First-principles data

Within HSE06, triclinic C14H26Cu2N4O10 (space group No. 2) is found to have a theoretical minimum direct energy gap of 3.63 eV.
WMoTe2Se2 (space group P3m1) was studied in r2SCAN+rVV10, where its distance to the convex hull equals 52 meV per atom, its E_coh equals 4.54 eV per atom, its ρ_calc equals 8.31 g cm⁻³ and its DFT+SOC formation energy equals -0.391 eV per atom.